{"compound": "atomic S on the Sc-terminated ScSi(010) surface", "system": "axes c < a < b, 1.7 S atoms/nm², most stable site", "method": "rev-vdW-DF2", "largest shift in a host atom's position [angstrom]": 0.46, "host strain energy E_strain [eV]": 0.60}
{"compound": "amorphous indium-zinc oxide (1:1 In:Zn)", "system": "In atom (bonded to 6 O; 3.94 Å from the defect) at interstitial H (charge -1; as H on metal; nearest metals In at 1.8 Å, In at 2.7 Å, Zn at 2.9 Å, In at 2.9 Å and Zn at 3.5 Å)", "method": "r2SCAN", "remark": "such values missed their lab check, which had only other elements; a learned potential made the glass; the structure isn't a minimum in HSE06; usually not the lowest form at this charge", "quadrupole coupling constant C_Q of ¹¹⁵In [MHz]": -402, "electric-field-gradient (EFG) asymmetry η": 0.07}